Calculated properties

With PET-OMAD-S (machine-learned potential), we obtain for Ta8Au [I4/mmm, no. 139] an average volume per atom of 17.5 A^3/atom. Calculations on YScTa2O8 [P2, no. 3] with r²SCAN yield an average volume per atom of 12.2 A^3/atom. Calculations on Mn2Co [I41/amd, no. 141] with PBEsol (remark: not the ground state; doubtful) yield an average volume per atom of 10.4 A^3/atom. Calculations on CaNbBi2O8 [Cmmm, no. 65] with r²SCAN+D3(BJ)-ATM yield an average volume per atom of 13.8 A^3/atom.